Computed values

| crystal | space group | case | theory | distance between the Ni-Si neighbours that the load stretches most (at 0% tensile strain) [Å] | distance between the Ni-Si neighbours that the load stretches most (at 1% tensile strain) [Å] | distance between the Ni-Si neighbours that the load stretches most (at 2.5% tensile strain) [Å] | distance between the Ni-Si neighbours that the load stretches most (at 5% tensile strain) [Å] | distance between the Ni-Si neighbours that the load stretches most (at 7.5% tensile strain) [Å] | distance between the Ni-Si neighbours that the load stretches most (at 10% tensile strain) [Å] |
|---|---|---|---|---|---|---|---|---|---|
| dinickel silicide | #62 | Co$_2$Si prototype, b < a < c setting, [001] tensile loading, other stresses relaxed to zero | r²SCAN | 2.388 | 2.413 | 2.455 | 2.528 | 2.609 | 2.723 |